Computed values

Calculations on As on the P site (As_{P}) (site 3 of 3) in monoclinic SrPt₄P₆ (space group C2/c, no. 15) (1 in 24) with DFT (LDA) (remark: doubtful: it includes the strain energy of another functional's geometry) yield a substitution energy of 0.47 eV. Calculations on Se on the S site (Se_{S}) in tetragonal Cs₃RbS₂ (space group P4̄m2, no. 115) (1 in 16) with r2SCAN+rVV10 yield a substitution energy of 0.03 eV. Calculations on Te on the Sb site (Te_{Sb}) in orthorhombic Ga₄P₃Sb (space group Amm2, no. 38) (1 in 4) with rSCAN (remark: doubtful: it includes the strain energy of another functional's geometry) yield a substitution energy of 0.39 eV. With DFT (LDA), we obtain for C on the N site (C_{N}) (next to 3 Hf and 3 V) in trigonal HfV₃Ga₂N₂ (space group P3m1, no. 156) (1 in 8) (remark: doubtful: it includes the strain energy of another functional's geometry) a substitution energy of 2.32 eV. Calculations on Co on the Pd site (Co_{Pd}) (next to 4 Pd, 3 Zn and 4 Zr) in trigonal Zr₂Pd₄ZnAl (space group P3̄m1, no. 164) (1 in 16) with DFT-r2SCAN yield a substitution energy of 1.24 eV. With rVV10, we obtain for Br substituting for S (3-fold site) in Bi4As2S3 (space group P-3m1) (1 in 12) a substitution energy of -0.31 eV. Calculations on Al on the Mo site (Al_{Mo}) in monoclinic MoAs₂ (molybdenum diarsenide) (space group C2/m, no. 12) (1 in 12) with DFT (LDA) (remark: doubtful: it includes the strain energy of another functional's geometry) yield a substitution energy of 1.36 eV. Calculations on N on the F site (N_{F}) in orthorhombic Sr₅Pb₃F (space group Fmmm, no. 69) (1 in 4) with DFT-r2SCAN yield a substitution energy of 6.10 eV. Calculations on Hf on the Y site (Hf_{Y}) in rhombohedral YSc₂Pd₄In (space group R3̄m, no. 166) (1 in 4) with DFT-r2SCAN yield a substitution energy of 0.13 eV. Calculations on Au on the Pd site (Au_{Pd}) (site 3 of 4) in tetragonal Nb₂PtPd₉ (space group P4/mmm, no. 123) (1 in 18) with DFT-r2SCAN yield a substitution energy of 0.74 eV. With DFT-r2SCAN, we obtain for In on the Bi site (In_{Bi}) in cubic Ag₄SnBi (space group F4̄3m, no. 216) (1 in 4) a substitution energy of -0.23 eV. With DFT-r2SCAN, we obtain for P on the Al site (P_{Al}) (site 2 of 2) in monoclinic SrAl₄O₇ (strontium dialuminate) (space group C2/c, no. 15) (1 in 16) a substitution energy of 5.26 eV. With r2SCAN+SOC, we obtain for Ag on the Pt site (Ag_{Pt}) in tetragonal Ba₂PtZn₃Ga₄ (space group P4̄m2, no. 115) (1 in 4) (remark: doubtful: it includes the strain energy of another functional's geometry) a substitution energy of 1.16 eV. Calculations on Ni on the Zn site (Ni_{Zn}) in hexagonal ZnTe (zinc telluride) (space group P6₄22, no. 181) (1 in 12) with MS-PBEl (remark: doubtful: it includes the strain energy of another functional's geometry) yield a substitution energy of 1.12 eV. With PET-OMat-S (machine-learned potential), we obtain for Ta on the Sn site (Ta_{Sn}) in Cu3Au-type Ni₃Sn (1 in 8) a substitution energy of -0.82 eV. Calculations on Sn on the Sb site (Sn_{Sb}) (site 1 of 2) in orthorhombic In₆NPSb₄ (space group Pmm2, no. 25) (1 in 8) with DFT-PBEsol yield a substitution energy of 0.53 eV. With DFT-r2SCAN, we obtain for Ni substituting for Co in TaNbRu5Co (space group P4/mmm) (1 in 4) a substitution energy of -0.52 eV. Calculations on Hg substituting for In (next to 6 Cu and 6 In) in CuIn (space group C2/m) (1 in 15) with DFT-HSE06 yield a substitution energy of -0.03 eV. With OFR2, we obtain for Ga on the Al site (Ga_{Al}) in tetragonal NbCo₃Al₂ (space group P4/mmm, no. 123) (1 in 8) (remark: doubtful: it includes the strain energy of another functional's geometry) a substitution energy of 0.57 eV. With vdW-DF2, we obtain for Bi substituting for Sb in Hf2Sb (space group I4/mmm) (1 in 16) (remark: doubtful: it includes the strain energy of another functional's geometry) a substitution energy of 0.74 eV. Calculations on N on the S site (N_{S}) (site 2 of 4) in triclinic Hf₂S₂SeTe (space group P1, no. 1) (1 in 8) with r2SCAN+D3(BJ)-ATM yield a substitution energy of 1.43 eV. Calculations on Li on the Pb site (Li_{Pb}) (site 4 of 7) in monoclinic Pb₇S₃SeTe₃ (space group Cm, no. 8) (1 in 21) with PET-MAD-S 1.6 (machine-learned potential) yield a substitution energy of -1.05 eV. Calculations on Fe on the Ti site (Fe_{Ti}) in tetragonal Ti₂C (dititanium carbide) (space group I4₁/amd, no. 141) (1 in 16) with PET-OMat-S (machine-learned potential) yield a substitution energy of 1.38 eV. With AM05, we obtain for In on the Sr site (In_{Sr}) in rock-salt strontium oxide (1 in 16) (remark: doubtful: it includes the strain energy of another functional's geometry) a substitution energy of 4.22 eV. With DFT-PBEsol, we obtain for Cr substituting for Ta (site 1 of 2) in 6R-TaSe2 (space group R3m) (1 in 8) (remark: doubtful: it includes the strain energy of another functional's geometry) a substitution energy of 0.87 eV. Calculations on Bi on the Pb site (Bi_{Pb}) (site 2 of 7) in triclinic Pb₇S₃Se₃Te (space group P1, no. 1) (1 in 14) with DFT-HSE06 yield a substitution energy of 1.20 eV. Calculations on Pt on the Ni site (Pt_{Ni}) (4-fold site) in orthorhombic Ca₂Ni₃ZnSi₄ (space group C222, no. 21) (1 in 9) with DFT-HSE06 yield a substitution energy of -1.30 eV. With r2SCAN+D3(BJ)-ATM, we obtain for Ga on the vanadium site (Ga_{V}) in orthorhombic InVO₄ (indium vanadate) (space group Cmcm, no. 63) (1 in 6) (remark: doubtful: it includes the strain energy of another functional's geometry) a substitution energy of 6.68 eV. Calculations on Y on the Hf site (Y_{Hf}) in tetragonal Hf₄CuSi (space group P4/mcc, no. 124) (1 in 16) with DFT-r2SCAN yield a substitution energy of 0.78 eV. With DFT-HSE06, we obtain for Al on the B site (Al_{B}) (6-fold site) in hexagonal Ru₂B₃ (space group P6₃/mmc, no. 194) (1 in 24) a substitution energy of 1.49 eV. With PET-MAD-S 1.6 (machine-learned potential), we obtain for Si on the P site (Si_{P}) in trigonal BaYP₂O₈ (space group P3̄m1, no. 164) (1 in 6) a substitution energy of 2.00 eV. Calculations on N on the O site (N_{O}) (next to 1 Fe) in orthorhombic K₂NaFeO₃ (space group Cmme, no. 67) (1 in 12) with DFT-r2SCAN yield a substitution energy of 4.43 eV.